Computed values

compound & functional & remark & result \\
\hline
Ca(001) on LaScO$_3$(100) & r²SCAN+rVV10 & - & interfacial separation 1.64 Å \\
amorphous SiO2/largely crystalline HfO2 with an oxide layer of 75% Ba and 25% Rb & r²SCAN with HSE06's opening & a learned potential made the glass & computed bandgap (slab calculation) 4.418 eV \\
orthorhombic BaSi$_2$O$_5$(100)/cubic BaO(100) & r²SCAN+rVV10 & - & work of separation 0.55 J/m^2; d$_{min}$ (film–substrate) 2.57 Å; interfacial dipole -0.18 eV \\
orthorhombic ZrPtGe(001)/tetragonal KAgO(110) & r²SCAN+rVV10 & - & d$_{min}$ (film–substrate) 1.91 Å; interfacial dipole 2.35 eV \\